First-principles data

According to DD-PBE0 on HSE06 geometries, Hg on Ga's site in β-Ga2O3 (C2/m) (charge 0, spin 1/2, on the Ga site with 6 O at a mean 2.00 Å, about C1 symmetry, nucleus: Ga with 4 O at 1.83 to 1.85 Å, 3.32 Å from the atom with the most spin) has a ⁶⁹Ga nuclear quadrupole coupling eQV_zz/h of 14.0 MHz and a spin density integrated over the atom's Voronoi cell of 0.000 electrons.
According to PBEsol on HSE06 geometries, the lithium-boron pair (Li$_\text{Ga}$–B$_\text{Ga}$) in wurtzite gallium mononitride (#186) (charge -1, spin 1/2, about C1 symmetry, nucleus: Ga with 4 N at 1.94 to 2.00 Å, 3.27 Å from the atom with the most spin) (remark: the sign means little, as η is near 1) has a ⁶⁹Ga nuclear quadrupole coupling eQV_zz/h of 6.54 MHz.